compound	symmetry	case	method	remark	ionization energy [eV]
MgSnAs2	R3m	(11-20) surface, 8.6 Å film	PBEsol	-	5.13
GeBiSbTe4	R3m	2D form, 1 ML	LDA	doubtful	5.23
Pt2Sn2S7Se	Cm	2D form, 2-layer slab	LAK	doubtful	6.73
Zr2SnHfO8	-	2D form	optB88-vdW	-	8.05
paraguanajuatite (bismuth triselenide)	-	2D form, 2-layer slab	HSE06@PBE	-	5.76
ZnMgO2(0 1 0) slab	Pmc21	5.6 Å thin film	HSE06@PBE	-	6.74
ZrSnSSe3	Cm	sheet, 1 layer	PBE+D3(BJ)	-	5.97
A-type Y2O3	P-3m1	(11-20) surface, 9.2 Å film	r2SCAN+D3(BJ)-ATM	-	4.34
Sn2PbBaF8	C2/m	2D form, 1 ML	LDA	-	6.31
Pb2TeS(1 1 0) slab	P4/mmm	6.3 Å thin film	r2SCAN	-	4.46
2H-PbI2	P-3m1	sheet, 3 layers	r2SCAN+D3(BJ)	-	6.54
In2TeS	-	2D form	PBE0@PBE	doubtful	6.36